Computed values

monoclinic HMnO4Sr2 (space group P2_1) by r2SCAN+U (remark: the magnetic order is undecided) -> magnetization M 0.50 μB per atom
LiNi6CoO8 (space group Fm-3m) by r2SCAN+U -> magnetization M 0.00 μB per atom
monoclinic GdNb3Te6 (space group Cm) by r²SCAN (remark: the magnetic order is undecided) -> magnetization M 0.00 μB per atom
hexagonal As2PtZr2 (space group P6_3/mmc) by r²SCAN -> magnetization M 0.00 μB per atom
rock-salt lanthanum monoxide by GGA-PBE -> magnetization M 0.00 μB per atom
rhombohedral Cl4Mg2Na3P (space group R-3m) by r2SCAN+rVV10 -> magnetization M 0.00 μB per atom
orthorhombic Bi2Eu (space group Cmcm) by r²SCAN -> magnetization M 0.00 μB per atom
trigonal Ag3CsS2 (space group P-3m1) by r2SCAN+rVV10 -> magnetization M 0.00 μB per atom
U2Ni3Si (space group P63/mmc) by r²SCAN -> magnetization M 0.00 μB per atom
rhombohedral Cl6RaSn (space group R-3) by r2SCAN+rVV10 -> magnetization M 0.00 μB per atom
Cs2Cr3S4 (space group Cm) by r2SCAN+rVV10 -> magnetization M 0.00 μB per atom
Na2Ba(CO3)2 (space group R-3) by r2SCAN+rVV10 -> magnetization M 0.00 μB per atom